When an O atom (bonded to 1 In, 1 Ga and 1 Zn; 3.20 Å from the defect) at interstitial H (charge -1; as H on metal; nearest metals In at 1.9 Å, In at 1.9 Å, Ga at 3.2 Å, Ga at 3.2 Å and Zn at 3.3 Å) in low-density amorphous InGaZnO4 (4.75 g/cm³) is calculated with DFT (r2SCAN) (remark: such values missed their lab check; a learned potential made the glass; usually not the lowest form at this charge; includes a lasting rearrangement of the glass), the C_Q(¹⁷O) is 5.09 MHz and the electric-field-gradient (EFG) asymmetry η is 0.50.